Computed values

We ran r2SCAN meta-GGA on the hcp Ru Σ13 (31-40)[0001] symmetric tilt grain boundary containing Ta (replacing the most tightly squeezed ruthenium atom, one solute atom for every 0.83 nm²) (remark: this method missed its lab check) and found that its impurity segregation energy with respect to the substitutional position in bulk Ru (negative = attractive) is -0.18 eV.